Calculated properties

H interstitial in amorphous In-W-O (In:W = 14:1), realization no. 3 of the 156-atom cell, electron chemical potential at the CBM, atomic reference ½H2
functional: DFT (r2SCAN)
remark: a learned potential made the glass; the activation energy is too high, to judge by measurements on In-Ga-Zn oxides
ΔEf(min) + ΔEm(long-range) for charge state +1: -0.33 eV

β-Si3N4(0001) (NH2: 6.0 nm⁻², NH: 6.0 nm⁻²), band of the scissor of NH2 bonded to Si (3 modes per cell) at the reacting site after the step N-H* + HfBr4 → N-HfBr3* + HBr, 1.5 nm² surface cell
functional: DFT (PBEsol)
remark: such values missed their lab check in r2SCAN+rVV10; the product may have lower forms
intensity-weighted average harmonic wavenumber: 1494 1/cm

α-cristobalite SiO2(101) with 4.9 single silanols per nm², reaction O-SiMe(OMe)2* + H2O → O-SiMe(OH)(OMe)* + MeOH (co-reactant's ligand exchange; following O-H* + SiMe(OMe)3 → O-SiMe(OMe)2* + MeOH; the grafted Si is bonded to one O of the surface), 1.63 nm² cell
functional: RPBE//r²SCAN+rVV10
remark: r2SCAN+rVV10 missed its lab check on barriers; a higher saddle may lie on the way
E_act (adsorbed reactants → TS): 1.50 eV
ΔE‡ relative to separated reactants: 1.16 eV
reverse barrier from the adsorbed products: 1.45 eV

tetragonal tungsten silicide in I4/mmm, #139, helium trapped by the silicon vacancy, 9 Si and 5 W around the helium atom
functional: PBEsol on rescaled r²SCAN geometries
remark: not checked against measurements
Eb of interstitial He to the vacancy (no ZPE, Eb > 0 for attraction): 3.53 eV
Eb(He–vacancy) for interstitial He (positive = bound, incl. r²SCAN ZPE): 3.58 eV